ωB97M-V//ωB97X-D3(BJ) run on the gas-phase protolysis SiCl2I2 + HI → SiClI3 + HCl finished: reaction enthalpy at 298 K = 17.8 kJ/mol, Gibbs energy of reaction at 100 °C and 1 bar = 20.5 kJ/mol, Gibbs energy of reaction at 200 °C and 1 bar = 21.6 kJ/mol, Gibbs energy of reaction at 300 °C and 1 bar = 22.8 kJ/mol, Gibbs energy of reaction at 400 °C and 1 bar = 24.0 kJ/mol
CCSD(T)//ωB97X-D3(BJ) run on protonolysis reaction NbHCl4(g) + H2(g) → NbH2Cl3(g) + HCl(g) (remark: the same calculation in ωB97M-V missed its lab check on transition metals' reaction enthalpies) finished: reaction enthalpy at 298 K = 116.4 kJ/mol
PBE0-D3(BJ)//ωB97X-D3(BJ) run on the gas-phase protolysis Sc(OH)2Br + H2O → Sc(OH)3 + HBr (remark: the same calculation in ωB97M-V missed its lab check on transition metals' reaction enthalpies; a structure keeps a stray imaginary mode) finished: reaction enthalpy at 298 K = 56.8 kJ/mol
ωB97M-V//ωB97X-D3(BJ) run on homogeneous gas reaction in which InHF2 and SiH4 swap ligands to yield InH2F and SiH3F (remark: not checked against measurements) finished: reaction enthalpy at 298 K = -70.4 kJ/mol, Gibbs energy of reaction at 100 °C and 1 bar = -73.2 kJ/mol, Gibbs energy of reaction at 200 °C and 1 bar = -73.9 kJ/mol, Gibbs energy of reaction at 300 °C and 1 bar = -74.6 kJ/mol, Gibbs energy of reaction at 400 °C and 1 bar = -75.4 kJ/mol
PBE0-D3(BJ)//ωB97X-D3(BJ) run on homogeneous gas reaction in which BHBr2 and SiH4 swap ligands to yield BH2Br and SiH3Br (remark: not checked against measurements) finished: reaction enthalpy at 298 K = -4.5 kJ/mol
PW6B95-D3(BJ)//ωB97X-D3(BJ) run on gas-phase oxidative addition Rh(hfac)(CO) + CH3OH → RhH(CH3O)(hfac)(CO), hfac: hexafluoroacetylacetonate (remark: the same calculation in ωB97M-V missed its lab check on transition metals' reaction enthalpies) finished: reaction enthalpy at 298 K = -20.7 kJ/mol
PBE0-D3(BJ)//ωB97X-D3(BJ) run on gas-phase ligand exchange MoO2(acac)2 + Zn(C2H5)2 → MoO2(C2H5)(acac) + Zn(C2H5)(acac), acac: acetylacetonate (remark: not checked against measurements) finished: reaction enthalpy at 298 K = -31.3 kJ/mol
ωB97M-V//ωB97X-D3(BJ) run on gas-phase reaction Cu(acac)2 + BCl3 → Cu(acac)Cl + BCl2OC(CH3)(CHC(CH3)(O)), acac: acetylacetonate (remark: not checked against measurements) finished: reaction enthalpy at 298 K = -79.1 kJ/mol, Gibbs energy of reaction at 100 °C and 1 bar = -84.9 kJ/mol, Gibbs energy of reaction at 200 °C and 1 bar = -86.4 kJ/mol, Gibbs energy of reaction at 300 °C and 1 bar = -87.8 kJ/mol, Gibbs energy of reaction at 400 °C and 1 bar = -89.2 kJ/mol
r2SCAN-D4//ωB97X-D3(BJ) run on the gas-phase protolysis WF6 + PH3 → W(PH2)F5 + HF (remark: the same calculation in ωB97M-V missed its lab check on transition metals' reaction enthalpies) finished: reaction enthalpy at 298 K = 145.0 kJ/mol
r2SCAN-D4//ωB97X-D3(BJ) run on protonolysis reaction TaH2I3(g) + H2(g) → TaH3I2(g) + HI(g) (remark: the same calculation in ωB97M-V missed its lab check on transition metals' reaction enthalpies) finished: reaction enthalpy at 298 K = 152.7 kJ/mol
r2SCAN-D4//ωB97X-D3(BJ) run on the gas-phase protolysis Ir(acac)(cod) + H2O2 → Ir(OOH)(cod) + Hacac, Hacac: acetylacetone (enol), acac: acetylacetonate, cod: 1,5-cyclooctadiene (remark: the same calculation in ωB97M-V missed its lab check on transition metals' reaction enthalpies; a species has a lower, rearranged form; a species is a high-lying singlet, not what would really form) finished: reaction enthalpy at 298 K = 99.5 kJ/mol
PBE0-D3(BJ)//ωB97X-D3(BJ) run on the gas-phase protolysis IrCl3 + H2O2 → Ir(OOH)Cl2 + HCl (remark: the same calculation in ωB97M-V missed its lab check on transition metals' reaction enthalpies; a ground state's spin is unsure; strong spin-orbit coupling is left out) finished: reaction enthalpy at 298 K = 13.1 kJ/mol
PBE0-D3(BJ)//ωB97X-D3(BJ) run on homogeneous gas reaction in which ScH2Cl and SiH4 swap ligands to yield ScH3 and SiH3Cl (remark: not checked against measurements) finished: reaction enthalpy at 298 K = 146.2 kJ/mol
PBE0-D3(BJ)//ωB97X-D3(BJ) run on protonolysis reaction Ta(NH2)F4(g) + NH3(g) → Ta(NH2)2F3(g) + HF(g) (remark: the same calculation in ωB97M-V missed its lab check on transition metals' reaction enthalpies) finished: reaction enthalpy at 298 K = 72.3 kJ/mol
CCSD(T)//ωB97X-D3(BJ) run on the gas-phase silylation IrCl3 + SiH2Cl2 → Ir(SiHCl2)Cl2 + HCl (remark: not checked against measurements; a large T1 diagnostic; strong spin-orbit coupling is left out) finished: reaction enthalpy at 298 K = -91.1 kJ/mol
ωB97M-V//ωB97X-D3(BJ) run on gas-phase ligand exchange Ti(N(CH3)2)4 + SiH2Cl2 → TiH(N(CH3)2)3 + SiHCl2N(CH3)2 (remark: not checked against measurements) finished: reaction enthalpy at 298 K = 12.6 kJ/mol, Gibbs energy of reaction at 100 °C and 1 bar = 8.7 kJ/mol, Gibbs energy of reaction at 200 °C and 1 bar = 7.0 kJ/mol, Gibbs energy of reaction at 300 °C and 1 bar = 5.2 kJ/mol, Gibbs energy of reaction at 400 °C and 1 bar = 3.3 kJ/mol
r2SCAN-D4//ωB97X-D3(BJ) run on gas-phase reaction MoO2Br2 + Si(NH2)(OSiH3)3 → MoO(OSi(OSiH3)3)(NH2)Br2, second reactant: a molecular model of an amino group on oxide; surface modeled: silicon oxynitride (remark: not checked against measurements; the new group bends back onto the metal, which a surface may not allow) finished: reaction enthalpy at 298 K = -46.1 kJ/mol
r2SCAN-D4//PBE0-D3(BJ) run on gas-phase reaction CF2C(OH)CHC(CF3)OH → CF2C(O)CHC(CF3)OH + H (remark: not checked against measurements) finished: reaction enthalpy at 298 K = 267.3 kJ/mol
ωB97M-V//ωB97X-D3(BJ) run on protonolysis reaction SiHI2OCH3(g) + CH3OH(g) → SiI2(OCH3)2(g) + H2(g) finished: reaction enthalpy at 298 K = -106.6 kJ/mol, Gibbs energy of reaction at 100 °C and 1 bar = -85.8 kJ/mol, Gibbs energy of reaction at 200 °C and 1 bar = -80.1 kJ/mol, Gibbs energy of reaction at 300 °C and 1 bar = -74.7 kJ/mol, Gibbs energy of reaction at 400 °C and 1 bar = -69.4 kJ/mol
CCSD(T)//ωB97X-D3(BJ) run on homogeneous gas reaction in which WOF4 and SiH2Cl2 swap ligands to yield WH(O)F3 and SiHCl2F (remark: not checked against measurements) finished: reaction enthalpy at 298 K = -14.2 kJ/mol
ωB97M-V//ωB97X-D3(BJ) run on gas-phase reaction MoH2Cp2 + SiCl(OSiH3)3 → MoHCp2Cl + SiH(OSiH3)3, second reactant: a molecular model of a chloride; surface modeled: silica (remark: not checked against measurements) finished: reaction enthalpy at 298 K = 44.8 kJ/mol, Gibbs energy of reaction at 100 °C and 1 bar = 47.4 kJ/mol, Gibbs energy of reaction at 200 °C and 1 bar = 47.7 kJ/mol, Gibbs energy of reaction at 300 °C and 1 bar = 47.9 kJ/mol, Gibbs energy of reaction at 400 °C and 1 bar = 48.1 kJ/mol
PBE0-D3(BJ)//ωB97X-D3(BJ) run on formation of PtH(CH3)(PF3)3 from Pt(PF3)3 and CH4 by gas-phase oxidative addition (remark: the same calculation in ωB97M-V missed its lab check on transition metals' reaction enthalpies; the path may end in a higher isomer of the product) finished: reaction enthalpy at 298 K = 68.2 kJ/mol
PW6B95-D3(BJ)//ωB97X-D3(BJ) run on homogeneous gas reaction in which RhF6 and SiCl4 swap ligands to yield RhClF5 and SiCl3F (remark: not checked against measurements) finished: reaction enthalpy at 298 K = -98.1 kJ/mol
r2SCAN-D4//ωB97X-D3(BJ) run on homogeneous gas reaction in which MoOF4 and BCl3 swap ligands to yield MoOClF3 and BCl2F (remark: not checked against measurements) finished: reaction enthalpy at 298 K = -40.7 kJ/mol